Relaxed structures from a DFT study of these cases:
- a 2-atom Mg cluster on β-Si3N4(10-10) with 4.5 NH2 and 4.5 NH per nm²
- a single Mg adatom on β-Si3N4(10-10) with 4.5 NH2 and 4.5 NH per nm²
- a 3-atom Mg cluster on β-Si3N4(10-10) with 4.5 NH2 and 4.5 NH per nm²
- a 4-atom Mg cluster on β-Si3N4(10-10) with 4.5 NH2 and 4.5 NH per nm²
- a 5-atom Mg cluster on β-Si3N4(10-10) with 4.5 NH2 and 4.5 NH per nm²
- a 6-atom Mg cluster on β-Si3N4(10-10) with 4.5 NH2 and 4.5 NH per nm²

They can include metastable forms and reference structures, such as a clean host or a free molecule. Learned potentials proposed many of the starting structures, and made any amorphous part.

A slab (H30Mg4N54Si36), relaxed in PBEsol with the first 48 atoms held:
124
Lattice="11.5584 0 0 -1.5723 11.451 0 0 0 27.6" pbc="T T F"
H 10.956 0.417 2
H 8.768 2.326 2
H 6.58 4.234 2
H 4.391 6.142 2
H 2.203 8.051 2
H 0.014 9.96 2
H 4.838 0.961 3.159
H 2.649 2.87 3.159
H 0.461 4.778 3.159
H 9.831 6.686 3.159
H 7.642 8.595 3.159
H 5.454 10.504 3.159
Si 10.872 0.317 3.477
Si 8.683 2.225 3.477
Si 6.495 4.134 3.477
Si 4.306 6.042 3.477
Si 2.118 7.951 3.477
Si -0.071 9.859 3.477
N 5.232 0.477 3.956
N 9.247 0.663 3.975
N 3.044 2.386 3.956
N 7.058 2.571 3.975
N 0.855 4.294 3.956
N 4.87 4.48 3.975
N 10.225 6.203 3.956
N 2.681 6.388 3.975
N 8.037 8.111 3.956
N 0.493 8.297 3.975
N 5.848 10.02 3.956
N 9.863 10.205 3.975
N 0.355 1.511 4.179
N 9.725 3.42 4.179
N 7.536 5.328 4.179
N 5.348 7.237 4.179
N 3.159 9.145 4.179
N 0.971 11.054 4.179
Si 1.998 1.186 4.629
Si -0.19 3.095 4.629
Si 9.18 5.004 4.629
Si 6.991 6.912 4.629
Si 4.803 8.82 4.629
Si 2.614 10.729 4.629
Si 6.138 1.516 4.997
Si 3.95 3.425 4.997
Si 1.761 5.333 4.997
Si -0.427 7.242 4.997
Si 8.943 9.15 4.997
Si 6.754 11.059 4.997
N 2.887 4.425 5.947
N 7.875 10.15 5.95
N 7.256 0.597 5.952
N 5.069 2.503 5.955
N 0.687 6.326 5.958
N 10.063 8.244 5.955
N 2.106 1.268 6.354
N -0.093 3.186 6.356
N 9.301 5.101 6.367
N 7.109 7.004 6.371
N 4.925 8.92 6.371
N 2.731 10.833 6.364
Si 3.251 0.387 7.325
Si 1.064 2.294 7.298
Si 10.434 4.197 7.327
Si 8.241 6.098 7.326
Si 6.059 8.02 7.332
Si 3.86 9.925 7.324
Si 7.392 0.74 7.679
Si 5.191 2.642 7.687
Si 3.009 4.553 7.68
Si 0.821 6.456 7.69
Si 10.187 8.373 7.686
Si 8.004 10.284 7.679
N 4.664 4.236 8.15
N 9.037 0.418 8.153
N 6.841 2.316 8.158
N 2.473 6.151 8.153
N 0.266 8.041 8.169
N 9.642 9.957 8.177
N 4.15 1.447 8.322
N 1.96 3.357 8.271
N -0.234 5.266 8.341
N 9.147 7.163 8.347
N 6.999 9.057 8.333
N 4.796 10.974 8.293
N 0.153 1.258 8.366
N 9.527 3.18 8.424
N 7.35 5.072 8.421
N 5.164 6.996 8.433
N 2.96 8.911 8.426
N 0.781 10.804 8.414
Si 10.088 1.605 8.845
Si -0.852 11.152 8.85
Si 7.88 3.489 8.878
Si 5.705 5.413 8.865
Si 3.52 7.327 8.87
Si 1.314 9.222 8.878
H 9.631 6.622 9.073
H 7.457 8.531 9.083
H 3.806 1.585 9.282
H 1.901 3.268 9.317
H 0.041 4.88 9.259
H 4.7 10.874 9.301
N 10.067 1.498 10.609
N 7.692 3.266 10.585
N 5.48 5.257 10.608
N 3.395 7.086 10.61
N 1.148 8.979 10.584
N -0.932 11.144 10.617
H 5.996 4.421 10.925
H 2.502 7.508 10.919
H 9.724 0.596 10.96
H 9.389 2.197 10.951
H 7.069 2.563 10.979
H 0.43 8.377 10.98
H -0.11 10.642 10.978
H 9.814 10.648 11
H 5.89 6.046 11.122
H 4.133 7.585 11.122
Mg 0.645 1.875 11.338
H 8.111 3.87 11.291
Mg 3.324 4.91 11.32
H 1.644 9.522 11.291
Mg 0.877 4.373 12.966
Mg 3.003 2.498 13.083

A slab (H30Mg4N54Si36), relaxed in rev-vdW-DF2 with the first 48 atoms held:
124
Lattice="11.5584 0 0 -1.5723 11.451 0 0 0 27.6" pbc="T T F"
H 10.956 0.417 2
H 8.768 2.326 2
H 6.58 4.234 2
H 4.391 6.142 2
H 2.203 8.051 2
H 0.014 9.96 2
H 4.838 0.961 3.159
H 2.649 2.87 3.159
H 0.461 4.778 3.159
H 9.831 6.686 3.159
H 7.642 8.595 3.159
H 5.454 10.504 3.159
Si 10.872 0.317 3.477
Si 8.683 2.225 3.477
Si 6.495 4.134 3.477
Si 4.306 6.042 3.477
Si 2.118 7.951 3.477
Si -0.071 9.859 3.477
N 5.232 0.477 3.956
N 9.247 0.663 3.975
N 3.044 2.386 3.956
N 7.058 2.571 3.975
N 0.855 4.294 3.956
N 4.87 4.48 3.975
N 10.225 6.203 3.956
N 2.681 6.388 3.975
N 8.037 8.111 3.956
N 0.493 8.297 3.975
N 5.848 10.02 3.956
N 9.863 10.205 3.975
N 0.355 1.511 4.179
N 9.725 3.42 4.179
N 7.536 5.328 4.179
N 5.348 7.237 4.179
N 3.159 9.145 4.179
N 0.971 11.054 4.179
Si 1.998 1.186 4.629
Si -0.19 3.095 4.629
Si 9.18 5.004 4.629
Si 6.991 6.912 4.629
Si 4.803 8.82 4.629
Si 2.614 10.729 4.629
Si 6.138 1.516 4.997
Si 3.95 3.425 4.997
Si 1.761 5.333 4.997
Si -0.427 7.242 4.997
Si 8.943 9.15 4.997
Si 6.754 11.059 4.997
N 7.263 0.599 5.959
N 5.072 2.505 5.961
N 2.888 4.425 5.952
N 0.689 6.326 5.959
N 10.06 8.233 5.957
N 7.879 10.142 5.953
N 2.101 1.276 6.359
N -0.095 3.192 6.358
N 9.294 5.111 6.367
N 7.097 7.018 6.371
N 4.902 8.924 6.371
N 2.72 10.838 6.368
Si 3.246 0.396 7.332
Si 1.062 2.305 7.308
Si 10.434 4.213 7.332
Si 8.242 6.113 7.33
Si 6.052 8.029 7.332
Si 3.854 9.933 7.331
Si 7.395 0.748 7.691
Si 5.2 2.66 7.696
Si 3.017 4.568 7.686
Si 0.828 6.471 7.694
Si 10.2 8.389 7.687
Si 8.016 10.299 7.682
N 9.045 0.428 8.169
N 6.85 2.328 8.176
N 4.675 4.255 8.163
N 2.481 6.165 8.161
N 0.283 8.063 8.163
N 9.661 9.979 8.163
N 4.167 1.448 8.333
N 1.982 3.356 8.28
N -0.205 5.264 8.323
N 9.152 7.19 8.3
N 6.964 9.104 8.313
N 4.784 10.986 8.333
N 0.161 1.277 8.394
N 9.534 3.197 8.439
N 7.358 5.096 8.445
N 2.961 8.926 8.445
N 0.789 10.825 8.444
N 5.164 7.021 8.457
Si 10.093 1.622 8.867
Si 7.89 3.509 8.901
Si 5.712 5.437 8.889
Si 3.52 7.342 8.89
Si 1.318 9.235 8.897
Si -0.848 11.164 8.867
H 6.543 9.307 9.219
H 4.31 11.243 9.2
H 3.801 1.605 9.281
H 1.899 3.279 9.318
H -0.067 4.979 9.301
H 9.063 7.085 9.31
N 10.079 1.514 10.639
N 7.698 3.294 10.61
N 5.494 5.283 10.637
N 3.395 7.093 10.637
N 1.163 8.977 10.605
N -0.951 11.127 10.638
H 2.506 7.515 10.948
H 9.732 0.616 11
H 9.423 2.217 10.999
H 7.138 2.548 11.019
H 6.012 4.457 10.964
H 0.428 8.4 11.007
H -0.134 10.642 11.021
H 9.79 10.623 11.006
H 5.898 6.081 11.145
H 4.132 7.596 11.15
H 8.149 3.883 11.311
H 1.669 9.519 11.307
Mg 0.658 1.87 11.398
Mg 3.331 4.921 11.384
Mg 3.209 2.341 12.982
Mg 1.025 4.254 13.229

A slab (H30Mg4N54Si36), relaxed in PBEsol with the first 48 atoms held:
124
Lattice="11.5584 0 0 -1.5723 11.451 0 0 0 27.6" pbc="T T F"
H 10.956 0.417 2
H 8.768 2.326 2
H 6.58 4.234 2
H 4.391 6.142 2
H 2.203 8.051 2
H 0.014 9.96 2
H 4.838 0.961 3.159
H 2.649 2.87 3.159
H 0.461 4.778 3.159
H 9.831 6.686 3.159
H 7.642 8.595 3.159
H 5.454 10.504 3.159
Si 10.872 0.317 3.477
Si 8.683 2.225 3.477
Si 6.495 4.134 3.477
Si 4.306 6.042 3.477
Si 2.118 7.951 3.477
Si -0.071 9.859 3.477
N 5.232 0.477 3.956
N 9.247 0.663 3.975
N 3.044 2.386 3.956
N 7.058 2.571 3.975
N 0.855 4.294 3.956
N 4.87 4.48 3.975
N 10.225 6.203 3.956
N 2.681 6.388 3.975
N 8.037 8.111 3.956
N 0.493 8.297 3.975
N 5.848 10.02 3.956
N 9.863 10.205 3.975
N 0.355 1.511 4.179
N 9.725 3.42 4.179
N 7.536 5.328 4.179
N 5.348 7.237 4.179
N 3.159 9.145 4.179
N 0.971 11.054 4.179
Si 1.998 1.186 4.629
Si -0.19 3.095 4.629
Si 9.18 5.004 4.629
Si 6.991 6.912 4.629
Si 4.803 8.82 4.629
Si 2.614 10.729 4.629
Si 6.138 1.516 4.997
Si 3.95 3.425 4.997
Si 1.761 5.333 4.997
Si -0.427 7.242 4.997
Si 8.943 9.15 4.997
Si 6.754 11.059 4.997
N 7.252 0.601 5.945
N 7.87 10.147 5.948
N 5.067 2.51 5.954
N 2.885 4.422 5.957
N 0.692 6.33 5.958
N 10.061 8.238 5.953
N 2.108 1.268 6.359
N -0.077 3.173 6.362
N 9.313 5.091 6.364
N 7.123 7.003 6.368
N 4.933 8.912 6.364
N 2.746 10.831 6.362
Si 3.246 0.371 7.321
Si 1.055 2.264 7.327
Si 10.438 4.177 7.328
Si 8.26 6.097 7.318
Si 6.073 8.023 7.32
Si 3.872 9.922 7.318
Si 7.391 0.738 7.67
Si 5.197 2.645 7.683
Si 3.008 4.547 7.689
Si 0.819 6.467 7.691
Si 10.194 8.387 7.684
Si 8.008 10.294 7.677
N 9.027 0.424 8.141
N 6.843 2.319 8.139
N 9.644 9.968 8.143
N 4.661 4.233 8.183
N 2.466 6.136 8.171
N 0.274 8.051 8.171
N 4.161 1.44 8.295
N 1.958 3.349 8.299
N -0.236 5.268 8.327
N 9.146 7.175 8.338
N 6.984 9.072 8.339
N 4.803 10.968 8.31
N 0.171 1.249 8.429
N 9.549 3.158 8.433
N 7.367 5.057 8.398
N 5.174 6.987 8.409
N 2.978 8.887 8.398
N 0.787 10.796 8.408
Si 5.734 5.415 8.848
Si 3.533 7.315 8.847
Si 10.094 1.566 8.896
Si 7.903 3.472 8.859
Si 1.342 9.224 8.881
Si -0.847 11.115 8.903
H 9.569 6.682 9.128
H 7.469 8.539 9.069
H 0.03 4.89 9.244
H 5.115 10.548 9.185
H 4.054 1.356 9.311
H 1.991 3.174 9.315
N 10.005 1.224 10.587
N 7.644 3.285 10.574
N 5.619 5.316 10.616
N 3.418 7.108 10.605
N 1.31 8.968 10.603
N -0.916 10.783 10.598
H 7.165 2.438 10.877
H 6.255 4.528 10.891
H 2.5 7.552 10.87
H 9.078 1.167 11.005
H 6.042 6.159 11.027
H 0.351 9.129 10.95
H 9.702 11.003 10.952
H 4.133 7.681 11.073
H 1.896 9.65 11.1
H 10.636 1.753 11.205
H 8.408 3.518 11.211
H -0.26 11.357 11.15
Mg 3.599 5.077 11.397
Mg 3.111 2.052 12.114
Mg 0.818 3.889 12.172
Mg 2.83 3.978 14.3

A slab (H30Mg4N54Si36), relaxed in rev-vdW-DF2 with the first 48 atoms held:
124
Lattice="11.5584 0 0 -1.5723 11.451 0 0 0 27.6" pbc="T T F"
H 10.956 0.417 2
H 8.768 2.326 2
H 6.58 4.234 2
H 4.391 6.142 2
H 2.203 8.051 2
H 0.014 9.96 2
H 4.838 0.961 3.159
H 2.649 2.87 3.159
H 0.461 4.778 3.159
H 9.831 6.686 3.159
H 7.642 8.595 3.159
H 5.454 10.504 3.159
Si 10.872 0.317 3.477
Si 8.683 2.225 3.477
Si 6.495 4.134 3.477
Si 4.306 6.042 3.477
Si 2.118 7.951 3.477
Si -0.071 9.859 3.477
N 5.232 0.477 3.956
N 9.247 0.663 3.975
N 3.044 2.386 3.956
N 7.058 2.571 3.975
N 0.855 4.294 3.956
N 4.87 4.48 3.975
N 10.225 6.203 3.956
N 2.681 6.388 3.975
N 8.037 8.111 3.956
N 0.493 8.297 3.975
N 5.848 10.02 3.956
N 9.863 10.205 3.975
N 0.355 1.511 4.179
N 9.725 3.42 4.179
N 7.536 5.328 4.179
N 5.348 7.237 4.179
N 3.159 9.145 4.179
N 0.971 11.054 4.179
Si 1.998 1.186 4.629
Si -0.19 3.095 4.629
Si 9.18 5.004 4.629
Si 6.991 6.912 4.629
Si 4.803 8.82 4.629
Si 2.614 10.729 4.629
Si 6.138 1.516 4.997
Si 3.95 3.425 4.997
Si 1.761 5.333 4.997
Si -0.427 7.242 4.997
Si 8.943 9.15 4.997
Si 6.754 11.059 4.997
N 7.249 0.597 5.95
N 5.069 2.512 5.958
N 2.887 4.423 5.961
N 0.693 6.33 5.962
N 10.059 8.235 5.958
N 7.867 10.143 5.951
N 2.102 1.266 6.364
N -0.08 3.172 6.367
N 9.307 5.089 6.367
N 7.118 7.001 6.371
N 4.928 8.914 6.368
N 2.735 10.826 6.366
Si 3.245 0.374 7.331
Si 1.056 2.27 7.336
Si 10.438 4.182 7.336
Si 8.261 6.1 7.327
Si 6.072 8.024 7.327
Si 3.87 9.925 7.326
Si 7.397 0.748 7.675
Si 5.203 2.652 7.69
Si 3.014 4.556 7.696
Si 0.826 6.475 7.697
Si 10.201 8.394 7.691
Si 8.016 10.303 7.681
N 9.039 0.439 8.134
N 6.852 2.331 8.143
N 9.656 9.982 8.142
N 4.67 4.243 8.193
N 2.477 6.149 8.178
N 0.284 8.063 8.175
N 4.16 1.45 8.302
N 1.968 3.354 8.304
N -0.223 5.27 8.325
N 9.15 7.183 8.333
N 6.979 9.089 8.33
N 4.793 10.987 8.306
N 7.376 5.069 8.426
N 5.183 7 8.437
N 2.986 8.903 8.431
N 0.795 10.811 8.44
N 0.179 1.266 8.46
N 9.557 3.173 8.458
Si 10.096 1.575 8.912
Si 7.909 3.48 8.881
Si 5.741 5.425 8.87
Si 3.539 7.326 8.87
Si 1.345 9.233 8.906
Si -0.844 11.125 8.924
H 9.459 6.77 9.213
H 7.328 8.651 9.183
H 4.036 1.381 9.316
H 1.971 3.196 9.319
H -0.039 4.951 9.28
H 4.943 10.688 9.268
N 9.974 1.215 10.6
N 7.649 3.28 10.596
N 5.623 5.327 10.646
N 3.431 7.106 10.632
N 1.298 8.958 10.627
N -0.932 10.775 10.618
H 7.169 2.434 10.9
H 6.25 4.546 10.935
H 2.514 7.525 10.91
H 9.041 1.119 10.994
H 0.341 9.078 10.981
H 9.685 10.967 10.976
H 6.038 6.175 11.058
H 4.14 7.685 11.103
H 1.873 9.63 11.149
H 10.57 1.746 11.248
H 8.404 3.514 11.241
H -0.282 11.326 11.194
Mg 3.607 5.076 11.464
Mg 3.13 2.042 12.187
Mg 0.796 3.92 12.227
Mg 2.829 4.006 14.398

A slab (H30Mg5N54Si36), relaxed in r2SCAN+rVV10 with the first 48 atoms held:
125
Lattice="11.5584 0 0 -1.5723 11.451 0 0 0 27.6" pbc="T T F"
H 10.956 0.417 2
H 8.768 2.326 2
H 6.58 4.234 2
H 4.391 6.142 2
H 2.203 8.051 2
H 0.014 9.96 2
H 4.838 0.961 3.159
H 2.649 2.87 3.159
H 0.461 4.778 3.159
H 9.831 6.686 3.159
H 7.642 8.595 3.159
H 5.454 10.504 3.159
Si 10.872 0.317 3.477
Si 8.683 2.225 3.477
Si 6.495 4.134 3.477
Si 4.306 6.042 3.477
Si 2.118 7.951 3.477
Si -0.071 9.859 3.477
N 5.232 0.477 3.956
N 9.247 0.663 3.975
N 3.044 2.386 3.956
N 7.058 2.571 3.975
N 0.855 4.294 3.956
N 4.87 4.48 3.975
N 10.225 6.203 3.956
N 2.681 6.388 3.975
N 8.037 8.111 3.956
N 0.493 8.297 3.975
N 5.848 10.02 3.956
N 9.863 10.205 3.975
N 0.355 1.511 4.179
N 9.725 3.42 4.179
N 7.536 5.328 4.179
N 5.348 7.237 4.179
N 3.159 9.145 4.179
N 0.971 11.054 4.179
Si 1.998 1.186 4.629
Si -0.19 3.095 4.629
Si 9.18 5.004 4.629
Si 6.991 6.912 4.629
Si 4.803 8.82 4.629
Si 2.614 10.729 4.629
Si 6.138 1.516 4.997
Si 3.95 3.425 4.997
Si 1.761 5.333 4.997
Si -0.427 7.242 4.997
Si 8.943 9.15 4.997
Si 6.754 11.059 4.997
N 7.265 0.603 5.948
N 2.873 4.409 5.95
N 0.68 6.314 5.944
N 10.049 8.224 5.942
N 7.869 10.144 5.946
N 5.067 2.504 5.952
N 2.11 1.272 6.35
N -0.08 3.184 6.356
N 9.285 5.086 6.354
N 7.1 7.003 6.36
N 4.938 8.941 6.368
N 2.72 10.817 6.356
Si 3.221 0.35 7.312
Si 1.051 2.266 7.304
Si 10.421 4.185 7.306
Si 8.222 6.074 7.309
Si 6.029 7.984 7.314
Si 3.829 9.886 7.309
Si 7.384 0.743 7.668
Si 5.179 2.646 7.681
Si 2.998 4.555 7.679
Si 0.814 6.463 7.669
Si 10.181 8.355 7.665
Si 8.007 10.278 7.664
N 2.447 6.134 8.137
N 0.254 8.038 8.124
N 9.625 9.93 8.144
N 9.026 0.404 8.156
N 6.825 2.305 8.162
N 4.634 4.219 8.165
N 4.165 1.405 8.282
N 1.964 3.331 8.281
N -0.237 5.259 8.278
N 9.11 7.169 8.28
N 6.931 9.079 8.349
N 4.77 10.955 8.326
N 0.16 1.222 8.363
N 9.525 3.157 8.393
N 7.331 5.049 8.386
N 5.14 6.962 8.381
N 2.947 8.87 8.39
N 0.766 10.775 8.39
Si 10.099 1.592 8.835
Si 7.889 3.482 8.852
Si 5.698 5.389 8.88
Si 3.505 7.285 8.889
Si 1.31 9.187 8.878
Si -0.867 11.097 8.855
H 7.486 8.506 8.991
H 4.13 11.409 8.985
H 4.019 1.364 9.288
H 1.97 3.158 9.277
H -0.27 5.128 9.279
H 9.151 6.988 9.28
Mg 5.749 10.001 10.173
N 1.198 8.837 10.542
N 10.033 1.533 10.596
N 7.808 3.257 10.598
N 5.683 5.129 10.579
N 3.458 6.966 10.57
N -1.075 10.938 10.553
H 10.657 0.773 10.901
H 6.883 3.606 10.889
H 0.292 8.645 10.946
H 10.037 10.092 10.899
H 10.442 2.389 10.967
H 4.761 5.273 10.981
H 2.536 7.126 10.96
H 8.468 3.886 11.059
H 6.323 5.74 11.085
H 4.111 7.524 11.124
H 1.788 9.347 11.194
H -0.303 11.189 11.159
Mg 8.07 1.234 11.478
Mg 5.257 0.112 12.007
Mg 7.884 8.395 12.009
Mg 5.887 10.252 13.268

A slab (H30Mg5N54Si36), relaxed in r2SCAN+rVV10 with the first 48 atoms held:
125
Lattice="11.5584 0 0 -1.5723 11.451 0 0 0 27.6" pbc="T T F"
H 10.956 0.417 2
H 8.768 2.326 2
H 6.58 4.234 2
H 4.391 6.142 2
H 2.203 8.051 2
H 0.014 9.96 2
H 4.838 0.961 3.159
H 2.649 2.87 3.159
H 0.461 4.778 3.159
H 9.831 6.686 3.159
H 7.642 8.595 3.159
H 5.454 10.504 3.159
Si 10.872 0.317 3.477
Si 8.683 2.225 3.477
Si 6.495 4.134 3.477
Si 4.306 6.042 3.477
Si 2.118 7.951 3.477
Si -0.071 9.859 3.477
N 5.232 0.477 3.956
N 9.247 0.663 3.975
N 3.044 2.386 3.956
N 7.058 2.571 3.975
N 0.855 4.294 3.956
N 4.87 4.48 3.975
N 10.225 6.203 3.956
N 2.681 6.388 3.975
N 8.037 8.111 3.956
N 0.493 8.297 3.975
N 5.848 10.02 3.956
N 9.863 10.205 3.975
N 0.355 1.511 4.179
N 9.725 3.42 4.179
N 7.536 5.328 4.179
N 5.348 7.237 4.179
N 3.159 9.145 4.179
N 0.971 11.054 4.179
Si 1.998 1.186 4.629
Si -0.19 3.095 4.629
Si 9.18 5.004 4.629
Si 6.991 6.912 4.629
Si 4.803 8.82 4.629
Si 2.614 10.729 4.629
Si 6.138 1.516 4.997
Si 3.95 3.425 4.997
Si 1.761 5.333 4.997
Si -0.427 7.242 4.997
Si 8.943 9.15 4.997
Si 6.754 11.059 4.997
N 5.074 2.514 5.949
N 10.052 8.228 5.943
N 7.862 10.132 5.943
N 7.254 0.6 5.951
N 2.877 4.416 5.953
N 0.686 6.324 5.95
N 2.107 1.265 6.357
N -0.063 3.182 6.357
N 9.305 5.096 6.359
N 7.117 7.013 6.359
N 4.911 8.907 6.354
N 2.715 10.806 6.355
Si 3.233 0.352 7.315
Si 1.058 2.266 7.318
Si 10.439 4.184 7.308
Si 8.253 6.109 7.307
Si 6.047 8.008 7.308
Si 3.849 9.903 7.311
Si 7.381 0.728 7.677
Si 5.194 2.639 7.672
Si 3.002 4.556 7.681
Si 0.819 6.475 7.677
Si 10.198 8.384 7.665
Si 7.999 10.278 7.662
N 9.024 0.404 8.144
N 0.274 8.061 8.135
N 9.641 9.965 8.112
N 6.841 2.317 8.177
N 4.65 4.224 8.161
N 2.457 6.138 8.16
N 4.151 1.437 8.268
N 1.962 3.347 8.297
N -0.223 5.26 8.298
N 9.163 7.171 8.287
N 6.958 9.076 8.277
N 4.763 10.979 8.275
N 0.171 1.25 8.417
N 9.544 3.145 8.381
N 7.355 5.075 8.392
N 5.158 6.978 8.392
N 2.97 8.884 8.402
N 0.781 10.799 8.427
Si 7.914 3.503 8.823
Si 5.715 5.406 8.824
Si 10.086 1.564 8.85
Si 3.519 7.309 8.866
Si 1.337 9.21 8.887
Si -0.864 11.106 8.866
H 2.136 3.043 9.247
H 0.029 4.894 9.206
H 9.363 6.85 9.223
H 4.206 1.239 9.263
H 6.848 9.004 9.279
H 4.725 10.845 9.28
N -1 10.759 10.547
N 9.856 1.399 10.556
N 7.799 3.413 10.592
N 5.623 5.185 10.579
N 3.496 7.043 10.577
N 1.286 8.904 10.58
H 9.375 0.574 10.898
H 8.429 2.649 10.883
H 4.716 5.59 10.862
H 9.632 10.607 10.915
H 8.209 4.254 10.994
H 6.317 5.772 11.042
H 2.559 7.127 10.96
H 0.389 9.142 10.988
H 4.08 7.696 11.095
H 2.009 9.362 11.126
H 10.604 1.653 11.186
H -0.462 11.314 11.205
Mg 5.818 3.185 11.421
Mg 3.754 0.949 12.073
Mg 5.015 11.259 12.28
Mg 2.96 3.632 13.136
Mg 5.272 1.905 14.261

A slab (H30Mg5N54Si36), relaxed in r2SCAN+rVV10 with the first 48 atoms held:
125
Lattice="11.5584 0 0 -1.5723 11.451 0 0 0 27.6" pbc="T T F"
H 10.956 0.417 2
H 8.768 2.326 2
H 6.58 4.234 2
H 4.391 6.142 2
H 2.203 8.051 2
H 0.014 9.96 2
H 4.838 0.961 3.159
H 2.649 2.87 3.159
H 0.461 4.778 3.159
H 9.831 6.686 3.159
H 7.642 8.595 3.159
H 5.454 10.504 3.159
Si 10.872 0.317 3.477
Si 8.683 2.225 3.477
Si 6.495 4.134 3.477
Si 4.306 6.042 3.477
Si 2.118 7.951 3.477
Si -0.071 9.859 3.477
N 5.232 0.477 3.956
N 9.247 0.663 3.975
N 3.044 2.386 3.956
N 7.058 2.571 3.975
N 0.855 4.294 3.956
N 4.87 4.48 3.975
N 10.225 6.203 3.956
N 2.681 6.388 3.975
N 8.037 8.111 3.956
N 0.493 8.297 3.975
N 5.848 10.02 3.956
N 9.863 10.205 3.975
N 0.355 1.511 4.179
N 9.725 3.42 4.179
N 7.536 5.328 4.179
N 5.348 7.237 4.179
N 3.159 9.145 4.179
N 0.971 11.054 4.179
Si 1.998 1.186 4.629
Si -0.19 3.095 4.629
Si 9.18 5.004 4.629
Si 6.991 6.912 4.629
Si 4.803 8.82 4.629
Si 2.614 10.729 4.629
Si 6.138 1.516 4.997
Si 3.95 3.425 4.997
Si 1.761 5.333 4.997
Si -0.427 7.242 4.997
Si 8.943 9.15 4.997
Si 6.754 11.059 4.997
N 7.252 0.594 5.949
N 5.059 2.499 5.943
N 2.868 4.409 5.942
N 0.689 6.329 5.946
N 10.073 8.24 5.946
N 7.873 10.139 5.951
N 4.913 8.907 6.35
N 2.103 1.269 6.355
N -0.08 3.186 6.359
N 9.317 5.126 6.368
N 7.1 7.004 6.356
N 2.723 10.818 6.356
Si 3.242 0.371 7.306
Si 1.044 2.261 7.31
Si 10.411 4.17 7.314
Si 8.21 6.073 7.307
Si 6.028 7.989 7.309
Si 3.858 9.905 7.303
Si 7.376 0.741 7.679
Si 5.193 2.649 7.668
Si 3.001 4.541 7.665
Si 0.826 6.463 7.666
Si 10.193 8.382 7.665
Si 7.986 10.284 7.679
N 6.826 2.321 8.132
N 4.634 4.225 8.122
N 2.447 6.118 8.14
N 0.276 8.043 8.15
N 9.013 0.406 8.161
N 9.633 9.945 8.152
N 4.143 1.445 8.278
N 1.93 3.357 8.28
N -0.256 5.27 8.345
N 9.142 7.151 8.327
N 6.972 9.042 8.282
N 4.772 10.967 8.281
N 0.153 1.235 8.386
N 9.519 3.146 8.376
N 7.327 5.053 8.383
N 5.144 6.959 8.381
N 2.965 8.859 8.358
N 0.774 10.794 8.392
Si 3.514 7.284 8.85
Si 1.348 9.229 8.833
Si -0.863 11.119 8.85
Si 10.078 1.575 8.877
Si 7.885 3.47 8.886
Si 5.691 5.374 8.873
H 8.476 7.633 8.938
H 0.27 4.718 9.028
H 4.106 1.317 9.279
H 1.954 3.19 9.283
H 6.802 9.022 9.286
H 4.771 10.799 9.277
Mg 10.058 6.212 10.174
N 5.584 5.026 10.539
N 3.313 7.129 10.549
N 10.061 1.312 10.577
N 7.834 3.145 10.566
N 1.284 9.164 10.594
N -0.943 10.883 10.595
H 4.676 4.855 10.948
H 2.854 6.29 10.901
H 1.922 8.409 10.891
H 9.689 11.226 10.888
H 9.137 1.448 10.977
H 6.91 3.308 10.952
H 1.687 10.023 10.967
H 1.287 0.06 11.061
H 10.695 1.927 11.085
H 8.487 3.7 11.121
H 6.183 5.535 11.184
H 4.088 7.377 11.152
Mg -0.671 8.85 11.485
Mg 0.654 4.721 12.018
Mg 8.006 7.854 11.985
Mg 10.125 6.435 13.273
